We ran LAK on r²SCAN geometries on an In atom (bonded to 6 O; 3.88 Å from the defect) at an O vacancy (charge 0; the missing O was bonded to 1 In, 1 Ga and 1 Zn; nearest metals Ga at 1.5 Å, Zn at 1.8 Å, In at 1.8 Å, In at 3.4 Å and Zn at 3.4 Å) in InGaZnO4 quenched into the amorphous state at 3 K ps⁻¹ (remark: such values missed their lab check, which had only other elements; a learned potential made the glass) and found that its ¹¹⁵In NMR quadrupolar coupling parameter C_Q is 205 MHz.
We ran r2SCAN on an In atom (bonded to 5 O; to 6 O without the defect; 2.62 Å from the defect) at an O vacancy holding one H (charge +1; as H on metal; the missing O was bonded to 4 In; nearest metals In at 1.8 Å, In at 2.6 Å, In at 2.6 Å, In at 3.6 Å and In at 3.6 Å) in In2O3 with an amorphous structure (remark: such values missed their lab check, which had only other elements; a learned potential made the glass; includes a lasting rearrangement of the glass) and found that its ¹¹⁵In NMR quadrupolar coupling parameter C_Q is 301 MHz and its η (EFG) is 0.22.
We ran HSE06 on r²SCAN geometries on an In atom (bonded to 6 O at 2.11 to 2.26 Å) in amorphous ternary oxide containing indium and zinc in a mole ratio of 2 to 1 (quenched sample no. 2, free of defects) (remark: such values missed their lab check, which had only other elements; a learned potential made the glass) and found that its ¹¹⁵In NMR quadrupolar coupling parameter C_Q is 167 MHz.
We ran HSE06 on r²SCAN geometries on an In atom (bonded to 5 O at 2.03 to 2.24 Å) in non-crystalline In–Ga–Zn oxide with [In]:[Ga]:[Zn] = 5:1:6 (quenched sample no. 4, free of defects) (remark: such values missed their lab check, which had only other elements; a learned potential made the glass) and found that its ¹¹⁵In NMR quadrupolar coupling parameter C_Q is 205 MHz.
When an In atom (with a share of the trapped electrons; neighbours O at 2.11, 2.21, 2.27 and 2.27 Å; nearest metal Ga at 2.58 Å; 4.55 Å from the defect) at interstitial H (charge -1; as a hydroxyl; nearest metals Zn at 2.4 Å, Ga at 2.5 Å, In at 2.5 Å, In at 3.0 Å and Ga at 3.2 Å) in non-crystalline In–Ga–Zn oxide with [In]:[Ga]:[Zn] = 2:2:1 is calculated with r2SCAN (remark: such values missed their lab check, which had only other elements; a learned potential made the glass; it may ionize in a larger cell; metals trap two of the electrons, and in HSE06 such forms are almost never as stable as charge +1), the ¹¹⁵In NMR quadrupolar coupling parameter C_Q is -330 MHz and the η (EFG) is 0.49.
We ran HSE06 on r²SCAN geometries on an In atom (bonded to 5 O and 1 H; to 5 O without the defect; 2.01 Å from the defect) at interstitial H (charge -1; as H on metal; nearest metals In at 2.0 Å, In at 2.0 Å, In at 2.5 Å, In at 3.0 Å and Zn at 3.1 Å) in amorphous In-Ga-Zn oxide (In:Ga:Zn = 10:1:1) (remark: such values missed their lab check, which had only other elements; a learned potential made the glass; usually not the lowest form at this charge) and found that its ¹¹⁵In NMR quadrupolar coupling parameter C_Q is 110 MHz.
We ran LAK on r²SCAN geometries on an In atom (bonded to 5 O at 2.05 to 2.31 Å) in non-crystalline In–Ga–Zn oxide with [In]:[Ga]:[Zn] = 4:1:1 (quenched sample no. 1, free of defects) (remark: such values missed their lab check, which had only other elements; a learned potential made the glass) and found that its ¹¹⁵In NMR quadrupolar coupling parameter C_Q is 227 MHz.
When an In atom (bonded to 6 O; 3.96 Å from the defect) at interstitial H (charge -1; as H on metal; nearest metals In at 1.9 Å, In at 2.0 Å, In at 2.7 Å, In at 2.9 Å and In at 3.4 Å) in amorphous ternary oxide containing indium and zinc in a mole ratio of 5 to 1 is calculated with r2SCAN (remark: such values missed their lab check, which had only other elements; a learned potential made the glass; usually not the lowest form at this charge; includes a lasting rearrangement of the glass), the ¹¹⁵In NMR quadrupolar coupling parameter C_Q is 241 MHz and the η (EFG) is 0.53.
We ran r2SCAN on an In atom (bonded to 6 O; 3.96 Å from the defect) at an O vacancy holding one H (charge +1; as H on metal; the missing O was bonded to 1 In and 3 Zn; nearest metals Zn at 1.9 Å, In at 1.9 Å, Zn at 2.1 Å, Zn at 2.6 Å and Zn at 3.3 Å) in amorphous ternary oxide containing indium and zinc in a mole ratio of 1 to 1 (remark: such values missed their lab check, which had only other elements; a learned potential made the glass) and found that its ¹¹⁵In NMR quadrupolar coupling parameter C_Q is -167 MHz and its η (EFG) is 0.68.
We ran r2SCAN on an In atom (bonded to 4 O and 1 H; to 5 O without the defect; 2.25 Å from the defect) at interstitial H (charge -1; as H on metal; nearest metals Zn at 1.6 Å, In at 2.3 Å, In at 2.5 Å, Zn at 2.8 Å and In at 3.1 Å) in amorphous ternary oxide containing indium and zinc in a mole ratio of 1 to 2 (remark: such values missed their lab check, which had only other elements; a learned potential made the glass; the structure isn't a minimum in HSE06; usually not the lowest form at this charge; includes a lasting rearrangement of the glass; the sign means little, as η is near 1) and found that its ¹¹⁵In NMR quadrupolar coupling parameter C_Q is -257 MHz and its η (EFG) is 0.94.
We ran LAK on r²SCAN geometries on an In atom (bonded to 6 O; 3.88 Å from the defect) at an O vacancy (charge +2; the missing O was bonded to 2 In, 1 Ga and 1 Zn; nearest metals In at 2.1 Å, In at 2.3 Å, Ga at 2.4 Å, Zn at 2.9 Å and Ga at 3.3 Å) in non-crystalline In–Ga–Zn oxide with [In]:[Ga]:[Zn] = 3:1:2 (remark: such values missed their lab check, which had only other elements; a learned potential made the glass; includes a lasting rearrangement of the glass) and found that its ¹¹⁵In NMR quadrupolar coupling parameter C_Q is 223 MHz.
We ran r2SCAN on an In atom (bonded to 6 O at 2.15 to 2.47 Å) in amorphous ternary oxide containing indium and gallium in a mole ratio of 3 to 1 (quenched sample no. 1, free of defects) (remark: such values missed their lab check, which had only other elements; a learned potential made the glass) and found that its ¹¹⁵In NMR quadrupolar coupling parameter C_Q is 203 MHz and its η (EFG) is 0.18.
We ran HSE06 on r²SCAN geometries on an In atom (bonded to 5 O; 3.95 Å from the defect) at an O vacancy (charge +2; the missing O was bonded to 2 In, 1 Ga and 1 Zn; nearest metals In at 2.0 Å, Zn at 2.3 Å, Ga at 2.3 Å, In at 2.7 Å and In at 3.4 Å) in non-crystalline In–Ga–Zn oxide with [In]:[Ga]:[Zn] = 4:2:3 (remark: such values missed their lab check, which had only other elements; a learned potential made the glass; the structure isn't a minimum in HSE06) and found that its ¹¹⁵In NMR quadrupolar coupling parameter C_Q is 207 MHz.
We ran r2SCAN on an In atom (neighbours O at 2.08, 2.11, 2.11, 2.14 and 2.34 Å; nearest metal In at 3.30 Å; 2.76 Å from the defect) at interstitial H (charge +1; as a hydroxyl; nearest metals Ga at 2.4 Å, In at 2.7 Å, In at 2.8 Å, Ga at 2.9 Å and Zn at 3.0 Å) in amorphous In-Ga-Zn oxide (In:Ga:Zn = 2:1:1) (remark: such values missed their lab check, which had only other elements; a learned potential made the glass) and found that its ¹¹⁵In NMR quadrupolar coupling parameter C_Q is 208 MHz and its η (EFG) is 0.09.
When an In atom (bonded to 6 O at 2.06 to 2.35 Å) in non-crystalline In–Ga–Zn oxide with [In]:[Ga]:[Zn] = 3:1:1 (quenched sample no. 2, free of defects) is calculated with r²SCAN with semicore states (remark: such values missed their lab check, which had only other elements; a learned potential made the glass), the ¹¹⁵In NMR quadrupolar coupling parameter C_Q is -274 MHz.
We ran HSE06 on r²SCAN geometries on an In atom (bonded to 5 O; 2.80 Å from the defect) at interstitial H (charge -1; as a hydroxyl; nearest metals Zn at 2.4 Å, Ga at 2.5 Å, In at 2.6 Å, In at 2.7 Å and In at 2.8 Å) in amorphous In-Ga-Zn oxide (In:Ga:Zn = 5:1:3) (remark: such values missed their lab check, which had only other elements; a learned potential made the glass; metals trap two of the electrons, and in HSE06 such forms are almost never as stable as charge +1; the sign means little, as η is near 1) and found that its ¹¹⁵In NMR quadrupolar coupling parameter C_Q is 40 MHz.